When a surface As atom (bonded to 2 Ga and In, and to Si of the adsorbate; 0.5 Å below the adsorbate-free surface's top heavy atom) beside reacted SiH2Cl2 (split into ClH2Si (on As) and Cl (on Ga)) on clean (110)-oriented In0.5Ga0.5As surface (coverage 0.69 × 10¹⁴ cm⁻²) is calculated with r2SCAN ΔSCF on r2SCAN+rVV10 geometries (remark: its lab check passed, but had no case like this; the alloy is an ordered stand-in; its calibration, in a metal, may not carry over; other products may be lower), the binding energy Eb of the arsenic 3d5/2 level with respect to the vacuum level of the surface without adsorbates (calibrated to one measured line) is 46.01 eV.